Simulation summary

According to transition-state theory on optB88-vdW//r²SCAN+rVV10 (no better than guessing on published processes), the initial uptake of bis(hexafluoroacetylacetonato)copper with no inhibitor on Ru(0001) (clean) vs. a-SiO2 (4.1 OH nm⁻²) (at 10 Pa precursor) (remark: r2SCAN+rVV10 missed its lab check on sticking probabilities; first steps on ideal surfaces, not a film's selectivity; one patch of a glass that a learned potential made; the limits are for a further step that takes 1 s or no time; the slab has a lower form; this approach missed its lab check on selectivity; uptake on Ru(0001) may be too high) has a lower limit of log10 of the uptake rate on Ru(0001) over that on SiO2 (150 °C) of 0.0 and a upper limit of log10 of the uptake rate on Ru(0001) over that on SiO2 (150 °C) of 1.0.